Simulation summary

Within LDA, the monoclinic Ir3Se2Te4 (110) surface in C2/m, No. 12 (15.4 Å film) is found to have a theoretical bandgap of 0.00 eV. The (10-11) surface of Au4InGa2 in R-3m (10.9 Å film) was studied in HSE06, where its theoretical bandgap equals 0.00 eV. Within r²SCAN, monoclinic AlBiSe in P21/m, No. 11 is found to have a theoretical bandgap of 0.81 eV. the cubic VMo (110) surface in Pm-3m, No. 221 (12.9 Å film) was studied in HSE06, where its theoretical bandgap equals 0.00 eV. Within DD-RSH-CAM, Hf4Te3SH4Br4 in R3m is found to have a theoretical bandgap of 2.34 eV. Within HSE06, the (10-10) surface of PdNiGe in P-62m (21.5 Å film) is found to have a theoretical bandgap of 0.00 eV. A two-dimensional structure of rhombohedral La2PbI2 in R-3m, No. 166 (2 layers) was studied in HSEsol, where its theoretical bandgap equals 0.56 eV. the orthorhombic thallium monofluoride (010) surface in Pmmn, No. 59 (4.4 Å film) was studied in HSE06, where its theoretical bandgap equals 4.71 eV.